Simulation summary

## SbSiTe3 (R-3)
the study of doping limits (r²SCAN+rVV10, against HSE06's band edges) results
p-type doping limit above the VBM: -0.53 eV

## Ba2LuAuO4 (P4/mmm)
the study of doping limits (r²SCAN, against HSE06's band edges) results
p-type doping limit above the VBM: 0.84 eV

## Ca2ZnN2 (I4/mmm)
the study of doping limits (r²SCAN, against HSE06's band edges) results
p-type doping limit above the VBM: 0.42 eV
n-type Fermi-level limit below E$_{C}$: -0.85 eV
larger of the n-type and p-type doping limits: 0.42 eV

## Sn$_{4}$SeS$_{3}$ (Pm, No. 6)
the study of doping limits (r²SCAN+rVV10, against HSE06's band edges) results
p-type doping limit above the VBM: -0.47 eV
n-type Fermi-level limit below E$_{C}$: 0.084 eV

## CuCdAlTe$_{3}$ (copper cadmium aluminum telluride) (C222$_{1}$, No. 20)
the study of doping limits (r²SCAN, against HSE06's band edges) results
p-type doping limit above the VBM: 0.17 eV
n-type Fermi-level limit below E$_{C}$: 0.892 eV

## rock-salt SrO (Fm-3m)
the study of doping limits (r²SCAN, against HSE06's band edges) results
p-type doping limit above the VBM: 0.19 eV
n-type Fermi-level limit below E$_{C}$: -0.35 eV

## Al4SiC4 (Pnma)
the study of doping limits (r²SCAN, against HSE06's band edges) results
p-type doping limit above the VBM: 1.14 eV
n-type Fermi-level limit below E$_{C}$: 0.49 eV
larger of the n-type and p-type doping limits: 1.14 eV

## Ga$_{2}$TeS$_{2}$ (Cc, No. 9)
the study of doping limits (r²SCAN+rVV10, against HSE06's band edges) results
p-type doping limit above the VBM: -0.38 eV
n-type Fermi-level limit below E$_{C}$: 0.26 eV